α-quartz SiO2(10-10) with 7.6 vicinal silanols per nm², after replacing 5.3 OH per nm² by F, 1.31 nm^2 surface supercell
functional: r2SCAN+rVV10
remark: from a provisional projection
mean ICOHP of the intact back bonds to O before the modification (surface Si bonded to 1 F of the added atoms): -9.03 eV
mean ICOHP of the intact back bonds to O after the modification (surface Si bonded to 1 F of the added atoms): -9.14 eV